First-principles data

CaMg2S3 in Immm
functional: SCAN+rVV10
hole conductivity effective mass (directional harmonic mean): 0.564 m_0

Bi7AsS12 in Pm
functional: rVV10
hole conductivity effective mass (directional harmonic mean): 1.848 m_0
Γ-point frequency of the computational cell's topmost phonon branch: 328.3 cm-1

CsKRb$_2$Mg$_4$P$_4$ in I4mm, tetragonal
functional: AM05
hole conductivity effective mass (directional harmonic mean): 0.749 m_0

BeZn$_3$STe$_3$ in R3m, rhombohedral
functional: PBEsol+U+SOC
hole conductivity effective mass (directional harmonic mean): 0.255 m_0

Y$_2$HfTiN$_2$O$_4$ in C2, monoclinic
functional: WC
hole conductivity effective mass (directional harmonic mean): 1.112 m_0

ordered In$_{0.5}$Al$_{0.5}$S in P$\bar{1}$, triclinic
functional: DFT-PBEsol
hole conductivity effective mass (directional harmonic mean): 0.502 m_0
G$_H$: 11.49 GPa
isotropic Young's modulus in the Voigt–Reuss–Hill (VRH) scheme: 29.67 GPa
isotropic Poisson ratio (VRH): 0.291
longitudinal sound speed in the polycrystalline material: 3.256 km s⁻¹

Ga$_3$BP$_4$ in P$\bar{4}$m2, tetragonal
functional: OFR2
hole conductivity effective mass (directional harmonic mean): 0.242 m_0

BaGa2PbO6 in R-3
functional: mTASK
remark: doubtful
hole conductivity effective mass (directional harmonic mean): 1.984 m_0

Pb$_3$Cd$_2$S$_3$Te$_2$ in R3m, rhombohedral
functional: DFT (LDA)
hole conductivity effective mass (directional harmonic mean): 0.461 m_0

K$_2$CaBr$_4$ in C2/m, monoclinic
functional: DFT-r2SCAN
remark: doubtful
hole conductivity effective mass (directional harmonic mean): 1.437 m_0

Mg$_2$Zn$_2$SnSiO$_8$ in C2/m, monoclinic
functional: r2SCAN+rVV10
remark: doubtful
hole conductivity effective mass (directional harmonic mean): 1.521 m_0

BaGa$_2$O$_4$ (barium gallate) in Ama2, orthorhombic
functional: PBEsol+D3
hole conductivity effective mass (directional harmonic mean): 1.364 m_0

LaYO$_4$ in P1, triclinic
functional: AM05
hole conductivity effective mass (directional harmonic mean): 1.446 m_0
energy of mixing ΔE$_{mix}$ (reference states: LaO$_2$ and YO$_2$, both in space group Amm2): 11.73 meV atom⁻¹

Ca2AuN in R-3m
functional: mTASK
remark: doubtful
hole conductivity effective mass (directional harmonic mean): 2.774 m_0

KMg$_4$Sb$_3$ in P4/mmm, tetragonal
functional: DFT-PBEsol
hole conductivity effective mass (directional harmonic mean): 0.442 m_0
G$_H$: 8.15 GPa
isotropic Young's modulus in the Voigt–Reuss–Hill (VRH) scheme: 21.91 GPa
second-order elastic constant C$_{11}$: 61.61 GPa
second-order elastic constant C$_{12}$: 9.64 GPa

Be$_2$SbN$_3$ in Cmc2$_1$, orthorhombic
functional: DFT-PBEsol
hole conductivity effective mass (directional harmonic mean): 0.543 m_0
G$_H$: 117.1 GPa
isotropic Young's modulus in the Voigt–Reuss–Hill (VRH) scheme: 286.1 GPa
isotropic Poisson ratio (VRH): 0.222
longitudinal sound speed in the polycrystalline material: 7.923 km s⁻¹

Rb$_4$Na$_2$AsP in P$\bar{6}$m2, hexagonal
functional: DFT-PBEsol
remark: doubtful: the gap is so narrow that the bands may be inverted
hole conductivity effective mass (directional harmonic mean): 0.850 m_0

Ga$_2$Al$_2$PSb$_3$ in Fmm2, orthorhombic
functional: DFT-HSE06
hole conductivity effective mass (directional harmonic mean): 0.178 m_0

SrMgTl2Cl6 in R-3
functional: DFT-r2SCAN
remark: doubtful
hole conductivity effective mass (directional harmonic mean): 3.050 m_0

SrPb4Se2S3 in Immm
functional: DFT-PBEsol
hole conductivity effective mass (directional harmonic mean): 0.165 m_0
G$_H$: 28.86 GPa
isotropic Young's modulus in the Voigt–Reuss–Hill (VRH) scheme: 73.80 GPa
Γ-point frequency of the computational cell's topmost phonon branch: 221.0 cm-1
energy of mixing ΔE$_{mix}$ (reference states: SrPb$_4$Se$_5$ and SrPb$_4$S$_5$, both in space group Immm): 15.64 meV atom⁻¹
isotropic Poisson ratio (VRH): 0.279

CsK$_2$TlF$_4$ in Cm, monoclinic
functional: DFT-r2SCAN
hole conductivity effective mass (directional harmonic mean): 0.858 m_0
Γ-point frequency of the computational cell's topmost phonon branch: 236.0 cm-1
energy of mixing ΔE$_{mix}$ (reference states: Cs$_3$TlF$_4$ and K$_3$TlF$_4$, both in space group R3m): 39.18 meV atom⁻¹

VBrCl in P3m1
functional: rVV10
remark: not the ground state; doubtful
hole conductivity effective mass (directional harmonic mean): 3.972 m_0

Hg$_3$NBr$_3$ in Pm, monoclinic
functional: SOGGA
hole conductivity effective mass (directional harmonic mean): 1.014 m_0
G$_H$: 5.61 GPa
isotropic Young's modulus in the Voigt–Reuss–Hill (VRH) scheme: 15.84 GPa
isotropic Poisson ratio (VRH): 0.411
longitudinal sound speed in the polycrystalline material: 2.192 km s⁻¹

Ca6SeTe5 in C2/m
functional: AM05
hole conductivity effective mass (directional harmonic mean): 0.332 m_0

Ga$_2$AlBAs$_4$ in R3m, rhombohedral
functional: TASK
hole conductivity effective mass (directional harmonic mean): 0.165 m_0

KNaCdSe$_2$ in I$\bar{4}$m2, tetragonal
functional: WC
hole conductivity effective mass (directional harmonic mean): 0.427 m_0

InSiCN in P3m1, trigonal
functional: DFT (LDA)
hole conductivity effective mass (directional harmonic mean): 0.572 m_0
G$_H$: 104.3 GPa
isotropic Young's modulus in the Voigt–Reuss–Hill (VRH) scheme: 263.3 GPa
second-order elastic constant C$_{11}$: 329.2 GPa
second-order elastic constant C$_{12}$: 104.9 GPa

CdPbTeO6 in P312
functional: BEEF-vdW
hole conductivity effective mass (directional harmonic mean): 5.270 m_0
G$_H$: 34.28 GPa
isotropic Young's modulus in the Voigt–Reuss–Hill (VRH) scheme: 91.25 GPa
second-order elastic constant C$_{11}$: 190.2 GPa
second-order elastic constant C$_{12}$: 104.8 GPa

Ca$_2$MgTe$_3$ in P$\bar{3}$m1, trigonal
functional: DFT (LDA)
hole conductivity effective mass (directional harmonic mean): 0.318 m_0

YSc$_2$AlO$_6$ in R3, rhombohedral
functional: DFT (LDA)
hole conductivity effective mass (directional harmonic mean): 1.513 m_0

CsRbAuAs in Ama2, orthorhombic
functional: EV93
hole conductivity effective mass (directional harmonic mean): 1.686 m_0

ZrHfS$_3$Se in P3m1, trigonal
functional: rVV10
hole conductivity effective mass (directional harmonic mean): 0.310 m_0
G$_H$: 24.26 GPa
isotropic Young's modulus in the Voigt–Reuss–Hill (VRH) scheme: 60.12 GPa
second-order elastic constant C$_{11}$: 128.1 GPa
second-order elastic constant C$_{12}$: 26.79 GPa